Within GGA-PBEsol, cubic MgZrF<sub>6</sub> is found to have a static dielectric constant of 6.
cubic perovskite CsPbI<sub>3</sub> was studied in r2SCAN+rVV10, where its electron DOS mass equals 0.73 m_0, its electron effective mass in the lightest direction equals 0.21 m_0, its maximum directional electron effective mass equals 0.21 m_0, its CB to CB+1 separation ΔE at the CBM k-point equals 0.00 eV, its valence-band DOS effective mass equals 0.14 m_0 and its hole effective mass in the lightest direction equals 0.15 m_0.